Simulation summary

| Compound | Space group | Functional | Mixing enthalpy with respect to C2 Hf3S2Se2Te2 and C2 Zr3S2Se2Te2 [meV atom⁻¹] |
|---|---|---|---|
| Hf2ZrS2Se2Te2 | C2 | rVV10 | 0.431 |